First-principles data

At the HSE06-D3(BJ)//r²SCAN+rVV10 level, the reaction O-SiH3* + iPrOH → O-SiH2(OiPr)* + H2 (co-reactant's ligand exchange; following O-H* + SiH3(NiPr2) → O-SiH3* + HNiPr2; the grafted Si is bonded to one O of the surface) on α-cristobalite SiO2(101) with a single-silanol density of 4.9 nm⁻² (1.63 nm² cell) (remark: r2SCAN+rVV10 missed its lab check on barriers; a higher saddle may lie on the way) shows a forward barrier from the adsorbed state of 1.43 eV, a relative energy of the TS (separated reactants = 0) of 0.54 eV and a reverse barrier from the adsorbed products of 1.92 eV.